Calculated properties

AgSiBO4 in I-4, at 600 K / r2SCAN / phonon thermal conductivity (κ$_{ph}$): 4.1 W/(m K) / lattice thermal conductivity κ$_{pure}$ of isotopically pure material: 4.1 W/(m K) / phonon thermal conductivity for a grain size of 100 nm: 3.5 W/(m K) / lattice thermal diffusivity: 1.3 mm²/s / constant-volume volumetric heat capacity ρc_v: 3.14 MJ/(m³ K) / heat-capacity-weighted anharmonic linewidth-to-frequency ratio in percent: 3.8